First-principles data

Within GGA-PBEsol, pyrochlore-type La2Zr2O7 is found to have a theoretical widest gap near the Fermi level of 3.862 eV and a theoretical gap between filled and empty levels of 3.862 eV.